DFT results

Task: estimate the MS-PBEl result for a neutral zinc vacancy (next to 2 Co) in ZrCoZn$_4$ (Pmma) (24-atom cell, from the pure elements) (remark: doubtful: it includes the strain energy of another functional's geometry).
Answer: formation energy 1.26 eV

Task: estimate the TM result for a neutral native oxygen interstitial in BaIr$_2$O$_6$ (P-31m) (27-atom cell, from the pure elements) (remark: doubtful: it includes the strain energy of another functional's geometry).
Answer: formation energy 0.71 eV

Task: estimate the r2SCAN meta-GGA result for a neutral fluorine interstitial in ordered In$_{0.8}$Ga$_{0.2}$N (R3m) (30-atom cell, from the pure elements).
Answer: formation energy -1.54 eV

Q: What does rev-vdW-DF2 give for a neutral Ca-on-Sr antisite in SrCaAuSi3 (Fmmm) (24-atom cell, from the pure elements) (remark: doubtful: it includes the strain energy of another functional's geometry)?
A: The formation energy is 0.04 eV.

Task: estimate the rMS-RPBEl result for a neutral Ni-on-Sc antisite in ScIrNiIn (F-43m) (32-atom cell, from the pure elements) (remark: doubtful: it includes the strain energy of another functional's geometry).
Answer: formation energy 2.24 eV

Task: estimate the r²SCAN+rVV10 result for a neutral strontium vacancy in BaSr$_2$ZnF$_8$ (P2/m) (36-atom cell, from the pure elements) (remark: doubtful: it includes the strain energy of another functional's geometry).
Answer: formation energy 13.27 eV

Q: What does DFT (PBEsol) give for a neutral gallium-on-antimony antisite defect in zinc-blende GaSb (32-atom cell, Sb-rich)?
A: The formation energy is 1.33 eV.

Q: What does DFT (PBEsol) give for a neutral vanadium vacancy in NbVF$_6$ (Fm-3m) (32-atom cell, from the pure elements) (remark: not the ground state)?
A: The formation energy is -0.44 eV.

Q: What does DFT (PBEsol) give for a neutral Ca-on-Co antisite in CaCoAsO4F (C2/c) (32-atom cell, from the pure elements)?
A: The formation energy is -5.59 eV.

Task: estimate the HSE06 hybrid DFT result for a neutral mercury-on-cadmium antisite defect in CdHg$_3$S$_2$Te$_2$ (R3m) (32-atom cell, from the pure elements) (remark: doubtful: it includes the strain energy of another functional's geometry).
Answer: formation energy 0.63 eV

Task: estimate the r2SCAN meta-GGA result for a neutral germanium vacancy in HfPtGe (Pnma) (24-atom cell, from the pure elements).
Answer: formation energy 2.08 eV

Q: What does HSE06 hybrid DFT give for a neutral Al-on-Cu antisite in Al2Cu2Co2TiHf (P-4m2) (32-atom cell, μ_i = μ_i(pure element)) (remark: doubtful: it includes the strain energy of another functional's geometry)?
A: The formation energy is -0.29 eV.

Task: estimate the r2SCAN meta-GGA result for a neutral gold-on-platinum antisite defect in Ca$_2$PtAu (Fm-3m) (32-atom cell, from the pure elements).
Answer: formation energy 0.35 eV

Task: estimate the MACE-MPA-0 (machine-learned potential) result for a neutral zinc vacancy (site 1 of 2) in Sr$_4$Pd$_5$Zn$_3$ (P-6m2) (36-atom cell, from the pure elements).
Answer: formation energy 0.96 eV

Task: estimate the r²SCAN+D3(BJ)-ATM result for a neutral sulfur-on-tellurium antisite defect (site 2 of 5) in MgCd$_5$STe$_5$ (P3m1) (36-atom cell, from the pure elements).
Answer: formation energy -0.53 eV

Q: What does DFT (PBEsol) give for a neutral H interstitial in KAcCl4 (P4/mmm) (24-atom cell, from the pure elements)?
A: The formation energy is 2.22 eV.

Q: What does DFT-LDA give for a neutral arsenic vacancy (site 3 of 5) in ordered GaP$_{0.375}$As$_{0.625}$ (R3m) (48-atom cell, from the pure elements) (remark: doubtful: it includes the strain energy of another functional's geometry)?
A: The formation energy is 3.34 eV.

Task: estimate the r2SCAN meta-GGA result for a neutral tantalum vacancy (next to 4 Al, 4 Ru and 4 Ta) in Ta$_3$Ru$_2$Al (P4/mmm) (24-atom cell, from the pure elements).
Answer: formation energy 2.23 eV

Q: What does SevenNet-l3i5 (machine-learned potential) give for a neutral tungsten vacancy in Nb$_4$W$_2$RuCu (R-3m) (32-atom cell, from the pure elements)?
A: The formation energy is 1.81 eV.

Task: estimate the r2SCAN meta-GGA result for a neutral Ti vacancy in TiCoAl (Cmcm) (36-atom cell, from the pure elements).
Answer: formation energy 2.92 eV

Task: estimate the r2SCAN meta-GGA result for a neutral yttrium vacancy (6-fold site) in Y$_3$Si$_2$ (P4/mbm) (30-atom cell, Y-rich).
Answer: formation energy 2.83 eV

Q: What does DFT-LDA give for a neutral carbon vacancy (4-fold site) in GeSi$_4$C$_4$Sn (Cm) (30-atom cell, from the pure elements) (remark: doubtful: it includes the strain energy of another functional's geometry)?
A: The formation energy is 3.31 eV.

Q: What does DFT (PBEsol) give for a neutral Cd interstitial in Cd2Zn4S5Se (Cm) (36-atom cell, from the pure elements)?
A: The formation energy is 3.13 eV.

Q: What does HSE06 hybrid DFT give for a neutral native ruthenium interstitial in LaRuRhAs$_2$ (I-4m2) (25-atom cell, from the pure elements) (remark: doubtful: it includes the strain energy of another functional's geometry)?
A: The formation energy is 1.78 eV.

Q: What does mBEEF give for a neutral scandium vacancy in ScZrP$_2$ (R-3m) (52-atom cell, from the pure elements) (remark: doubtful: it includes the strain energy of another functional's geometry)?
A: The formation energy is 3.88 eV.

Task: estimate the vdW-DF3-opt1 result for a neutral selenium vacancy (next to 1 Cd and 3 Hg) in Cd$_6$HgS$_5$Se$_2$ (R3m) (42-atom cell, from the pure elements) (remark: doubtful: it includes the strain energy of another functional's geometry).
Answer: formation energy 1.50 eV

Q: What does r2SCAN meta-GGA give for a neutral gallium vacancy (site 1 of 4) in Ga$_7$AsSb$_6$ (Imm2) (28-atom cell, from the pure elements)?
A: The formation energy is 2.52 eV.

Q: What does r²SCAN+D3(BJ) give for a neutral indium-on-gallium antisite defect (site 2 of 5) in InGa$_5$P$_2$As$_4$ (Cm) (36-atom cell, from the pure elements) (remark: doubtful: it includes the strain energy of another functional's geometry)?
A: The formation energy is 0.23 eV.

Q: What does r2SCAN meta-GGA give for a neutral native calcium interstitial in CaScIn$_6$ (P4/mmm) (32-atom cell, from the pure elements)?
A: The formation energy is 1.99 eV.

Q: What does optPBE-vdW give for a neutral Au vacancy (5-fold site) in Y2PdAu3Ga4 (P-4m2) (30-atom cell, from the pure elements) (remark: doubtful: it includes the strain energy of another functional's geometry)?
A: The formation energy is 0.67 eV.

Q: What does HSE06 hybrid DFT give for a neutral native calcium interstitial in CaZn (Cmcm) (24-atom cell, Ca-rich) (remark: doubtful: it includes the strain energy of another functional's geometry)?
A: The formation energy is 2.10 eV.

Q: What does MACE-MPA-0 (machine-learned potential) give for a neutral native zinc interstitial in Hf$_2$Au$_8$Zn (C2/m) (33-atom cell, from the pure elements)?
A: The formation energy is 0.02 eV.